DFT results

HSE06 hybrid DFT gives the (11-20) surface of MgCdZn2Te4 (space group P3m1) (11.0 Å film) a γ_surf of 0.22 J/m2.

r2SCAN meta-GGA gives tetragonal Mn1 Ni2 (101) (space group I4₁/amd) (d_slab = 10.4 Å) a γ_surf of 2.34 J/m2.

WC gives the (10-10) surface of MgSc2B6 (space group P6/mmm) (9.3 Å film) (remark: doubtful: it includes the strain energy of another functional's geometry) a γ_surf of 3.30 J/m2.

HISS predicts that tetragonal Hf1 Nb5 Ta4 (101) (space group P4/mmm) (d_slab = 12.9 Å) (remark: doubtful: it includes the strain energy of another functional's geometry) has a γ_surf of 2.43 J/m2.

r2SCAN meta-GGA gives the (010) surface of NiCuAl (space group Cmcm) (11.7 Å film) a γ_surf of 2.12 J/m2.

MACE-MPA-0 (machine-learned potential) predicts that orthorhombic Cu1 Sr2 (010) (space group Pnma) (d_slab = 6.4 Å) has a γ_surf of 0.42 J/m2.

PET-OMat-S (machine-learned potential) predicts that monoclinic Au2 Pd1 Sb2 Sn2 (110) (space group C2/m) (d_slab = 7.9 Å) has a γ_surf of 0.50 J/m2.

GGA-PBEsol gives the (100) surface of LaRhPtAl2 (space group P4/nmm) (6.5 Å film) a γ_surf of 1.55 J/m2.

PET-MAD-S 1.6 (machine-learned potential) gives tetragonal In1 Zn1 Zr2 (110) (space group P4/mmm) (d_slab = 6.4 Å) a γ_surf of 1.64 J/m2.

r²SCAN+SOC predicts that tetragonal La5 Si1 Te4 (001) (space group I4/m) (d_slab = 12.7 Å) (remark: doubtful: it includes the strain energy of another functional's geometry) has a γ_surf of 0.48 J/m2.

HSE06 hybrid DFT gives rhombohedral Al3 Pd4 Ti1 (112̄0) (space group R3̄m) (d_slab = 10.9 Å) (remark: doubtful: it includes the strain energy of another functional's geometry) a γ_surf of 1.44 J/m2.

HSE06 hybrid DFT predicts that the (110) surface of cubic BaF2 (space group Fm-3m) (8.7 Å film) has a γ_surf of 0.43 J/m2. Experimentally, BaF2 (fluorite, Fm-3m) has a surface energy of 0.28 J/m² (controlled cleavage).

vdW-DF-C09 predicts that tetragonal lanthanum cobalt oxyphosphide (100) (space group P4/nmm) (d_slab = 5.8 Å) (remark: doubtful: it includes the strain energy of another functional's geometry) has a γ_surf of 1.56 J/m2.

HSE06 hybrid DFT gives orthorhombic As2 In5 N2 P1 (100) (space group Imm2) (d_slab = 3.9 Å) (remark: doubtful: it includes the strain energy of another functional's geometry) a γ_surf of 0.45 J/m2.

BEEF-vdW gives cubic Al1 Cu1 Pd1 Zn1 (110) (space group F4̄3m) (d_slab = 8.4 Å) (remark: doubtful: it includes the strain energy of another functional's geometry) a γ_surf of 1.18 J/m2.

optPBE-vdW gives tetragonal Co1 Rh1 Ta4 (101) (space group P4/mcc) (d_slab = 7.8 Å) (remark: doubtful: it includes the strain energy of another functional's geometry) a γ_surf of 2.67 J/m2.

MACE-MPA-0 (machine-learned potential) gives CsCl-type ScZn (110) (d_slab = 7.0 Å) a γ_surf of 1.28 J/m2.

HSE06 hybrid DFT predicts that hexagonal ordered W₀.₇₅Mo₀.₂₅C (112̄0) (space group P6̄m2) (d_slab = 5.8 Å) (remark: doubtful: it includes the strain energy of another functional's geometry) has a γ_surf of 4.14 J/m2.

r2SCAN meta-GGA gives trigonal Ag1 Se2 Y1 (112̄0) (space group P3̄m1) (d_slab = 8.0 Å) a γ_surf of 0.62 J/m2.

HSE06 hybrid DFT predicts that cubic Ir1 Ti3 (110) (space group Fm3̄m) (d_slab = 11.0 Å) (remark: doubtful: it includes the strain energy of another functional's geometry) has a γ_surf of 2.11 J/m2.

EAM (force field) predicts that tetragonal Mo1 Ta8 (100) (space group I4/mmm) (d_slab = 14.7 Å) has a γ_surf of 2.45 J/m2.

optPBE-vdW gives rhombohedral ordered CdS₀.₆Te₀.₄ (112̄0) (space group R3m) (d_slab = 6.4 Å) (remark: doubtful: it includes the strain energy of another functional's geometry) a γ_surf of 0.37 J/m2.

r²SCAN+SOC gives rhombohedral Ge1 N1 Ti2 (112̄0) (space group R3̄m) (d_slab = 4.5 Å) a γ_surf of 1.86 J/m2.

optPBE-vdW predicts that the (001) surface of SrAg2Te2 (space group C2/c) (10.1 Å film) (remark: doubtful: it includes the strain energy of another functional's geometry) has a γ_surf of 0.27 J/m2.